Calculated properties

When Ta$_{3}$V$_{3}$Si$_{2}$Ge (space group No. 174) is calculated with MS2 (remark: doubtful: it includes the strain energy of another functional's geometry), the energy relative to the composition-weighted average of TaVGe and TaVSi in their P-62m forms is -10.65 meV atom⁻¹.